First-principles data

[ωB97M-V/SMD//B3LYP-D4 with no outer waters] aqueous [Fe(C2H4NO2)(OH)(H2O)3]⁺, octahedral, sextet, ligand bound by 1 amine N and 1 carboxyl O; ligand, in any protonation state: glycinate: intrinsic atomic orbital charge on Fe = 1.89 e, intrinsic atomic orbital charge on the glycinate ligand = -0.63 e, mean intrinsic atomic orbital charge per water ligand = 0.11 e, intrinsic atomic orbital charge on the hydroxide ligand = -0.60 e, intrinsic atomic orbital charge on the most positive H = 0.445 e, spin population on Fe = 4.30